| crystal | case | theory | remark | activation energy barrier [eV] | E_TS − E_products(ads) [eV] | overall activation energy with desorption included, taken as the largest climb from any state to a later one [eV] |
|---|---|---|---|---|---|---|
| Nb(110) at a terrace loading of 7.3 F/nm² | etch step *NbOF2 + *F → NbOF3(g) (the Nb is an adatom, and takes F from the terrace), 1.23 nm² cell | RPBE//r2SCAN+rVV10 | not checked against measurements; a higher saddle may lie on the way | 0.32 | 0.03 | 1.30 |